| Crystal | Space group | System | Method | Calculated band gap [eV] |
|---|---|---|---|---|
| K2YO6Br | Fm-3m | lattice parameters set to K2YO6I values | HSE | 2.03 |
| CZTS | I-4 | - | B1WC | 1.21 |
| Zr2AlN3 | Immm | - | GGA-PBEsol | 0.00 |
| Al5P2As3 | C2 | - | GW (G₀W₀@r²SCAN) | 2.33 |
| HfCoZn | Cmcm | under uniaxial strain of +1.5% in the [100] direction, other dimensions fixed | HSE12s+SOC | 0.00 |
| CsTlSnCl5Br | Imm2 | - | r²SCANh | 3.43 |
| Mg4S2SeTe | Amm2 | - | r²SCAN | 2.23 |
| magnesium indium oxide | Imma | - | r²SCAN | 2.01 |